1. a free-standing (0001) film of 6 cation layers cut from wurtzite (P63mc) AlN, 2×2 cell, with 4 × (OH⁻ added on the positive face and H⁺ added on the negative face) per 33 Å² cell: r2SCAN+rVV10 (remark: not checked against measurements; includes the effect of the field from its faces' net charge) excess stress per surface in the direction of the 6.20 Å cell edge (positive values tensile) 4.78 N/m, excess stress per surface transverse to the 6.20 Å cell edge (positive values tensile) 4.78 N/m, abs. excess shear stress (per face, along the 6.20 Å cell axis) 0.00 N/m